Simulation summary

At the DFT (r2SCAN) level, Cs3TlV2O8 in P-3m1 shows an electron band mass of 11.00 m₀.
At the DFT (r2SCAN) level, RbTa3O6(SeO3)2 in P-3m1 shows an electron band mass of 1.20 m₀.
At the r²SCAN+rVV10 level, C8H16Cl2CuHg2N8 in P-1 shows an electron band mass of 30.00 m₀.
According to DFT (r2SCAN), Li2AgRhCl6 in R3 has an electron band mass of 2.30 m₀.
At the DFT (r2SCAN) level, Ba2Sc2O5 in P4/mmm shows an electron band mass of 0.76 m₀.
According to hybrid DFT (HSE06), Ca2MnGaO5 in Ima2 has an electron band mass of 0.42 m₀.
According to DFT (r2SCAN), Sr8La3Ru3O21 in P1 has an electron band mass of 26.00 m₀.
At the r²SCAN+U level, Tl2CdVF6 in Fm-3m shows an electron band mass of 0.50 m₀.
At the r²SCAN+rVV10 level, TlAg3ZrSe4 in P-43m shows an electron band mass of 0.64 m₀.
At the r²SCAN+rVV10 level, MoO3-II in P21/m shows an electron band mass of 1.10 m₀.
According to DFT (r2SCAN), Sr2VN3 in Cmcm has an electron band mass of 0.55 m₀.
At the r²SCAN+rVV10 level, C5H5CuIN3O in C2/c shows an electron band mass of 11.00 m₀.
According to DFT (r2SCAN), Sr2InTiS5 in Cmc21 has an electron band mass of 27.00 m₀.
According to DFT (r2SCAN), NaNiH3 in Pm-3m has an electron band mass of 0.82 m₀.
According to r²SCAN+rVV10, NbO(N2H6)F5·H2O in Pnma has an electron band mass of 23.00 m₀.
According to DFT (r2SCAN), Na2TmReN4 in Pmn21 has an electron band mass of 2.60 m₀.